Computed values

Task: estimate the r2SCAN+rVV10 result for GeSbAsO6 (P312).
Answer: ¹²¹Sb quadrupole coupling constant 2.08 mm/s